Simulation summary

Task: estimate the DFT (PBEsol) result for Sn$_{2}$GeTe$_{3}$ (space group Immm, No. 71).
Answer: formation energy from the elements -0.21 eV atom⁻¹

Q: What does r2SCAN+rVV10 give for SbBSe (space group R-3m)?
A: The formation energy from the elements is 0.50 eV atom⁻¹.

Q: What does mBEEF give for Al$_{2}$CuNi$_{3}$ (space group P3m1, No. 156)?
A: The formation energy from the elements is -0.21 eV atom⁻¹.

Task: estimate the r2SCAN meta-GGA result for Fe$_{2}$BaAs$_{4}$O$_{14}$ (space group C2/c, No. 15) (remark: not the ground state; doubtful: it includes the strain energy of another functional's geometry).
Answer: formation energy from the elements -1.65 eV atom⁻¹

Task: estimate the r2SCAN meta-GGA result for Pb$_{3}$CoMn$_{2}$ (space group Cmmm, No. 65) (remark: doubtful).
Answer: formation energy from the elements 0.13 eV atom⁻¹

Task: estimate the HSE06 hybrid DFT result for Pt$_{3}$Te$_{2}$ (space group R32, No. 155) (remark: doubtful: it includes the strain energy of another functional's geometry).
Answer: formation energy from the elements -0.41 eV atom⁻¹

Task: estimate the DFT (PBEsol) result for Co$_{8}$Ge (space group I4/mmm, No. 139).
Answer: formation energy from the elements -0.04 eV atom⁻¹

Q: What does r2SCAN meta-GGA give for AlCoRuZr (space group F$\bar{4}$3m, No. 216)?
A: The formation energy from the elements is -0.64 eV atom⁻¹.

Q: What does TPSS give for Co$_{2}$B$_{3}$ (space group P6$_{3}$/mmc, No. 194) (remark: doubtful: it includes the strain energy of another functional's geometry)?
A: The formation energy from the elements is -0.11 eV atom⁻¹.

Task: estimate the r2SCAN meta-GGA result for TiZr$_{4}$N$_{5}$ (space group R$\bar{3}$m, No. 166).
Answer: formation energy from the elements -1.96 eV atom⁻¹

Q: What does TM give for wurtzite MgS (space group P63mc)?
A: The formation energy from the elements is -1.48 eV atom⁻¹.
In experiments on MgS (Fm-3m), the formation enthalpy is -347 kJ/mol (298 K).

Task: estimate the r2SCAN meta-GGA result for Cr7Ru (space group I4/mmm) (remark: doubtful).
Answer: formation energy from the elements 0.06 eV atom⁻¹

Task: estimate the DFT-LDA result for PdRbF$_{6}$ (space group R$\bar{3}$m, No. 166) (remark: doubtful: it includes the strain energy of another functional's geometry).
Answer: formation energy from the elements -1.79 eV atom⁻¹

Task: estimate the r2SCAN meta-GGA result for RuPdF$_{6}$ (space group P$\bar{3}$, No. 147) (remark: doubtful: it includes the strain energy of another functional's geometry).
Answer: formation energy from the elements -1.67 eV atom⁻¹

Q: What does DFT (PBEsol) give for Pb$_{2}$SrTe$_{3}$ (space group Immm, No. 71)?
A: The formation energy from the elements is -0.81 eV atom⁻¹.

Q: What does WC give for RuCoNiSi6 (space group Imm2) (remark: doubtful: it includes the strain energy of another functional's geometry)?
A: The formation energy from the elements is -0.45 eV atom⁻¹.